With DFT (LDA), we obtain for the (100) surface of Cs2NbSeCl5 (I4mm) (7.3 Å film) a calculated band gap of 1.84 eV.
Calculations on Ga substituting for In in MgZr2In (P4/mmm) (1 in 8) with GAM (remark: doubtful: it includes the strain energy of another functional's geometry) yield a substitution energy of -0.48 eV.
Calculations on S substituting for Se in Sc4Sb3Se (Pmm2) (1 in 4) with DFT-PBEsol yield a density of states within about 0.4 eV of the Fermi level of 0.404 states/eV per atom.
Calculations on an indium-for-titanium substitution (In<sub>Ti</sub>) in MAX-phase Ti<sub>2</sub>GaN (x_In = 25%) with DFT-HSE06 yield a density of states within about 0.4 eV of the Fermi level of 0.321 states/eV per atom.